Calculated properties

With PBEsol0, we obtain for perovskite KZnF3 a calculated width of the largest electronic gap close to EF of 6.973 eV and a calculated E_LUMO − E_HOMO of 6.973 eV.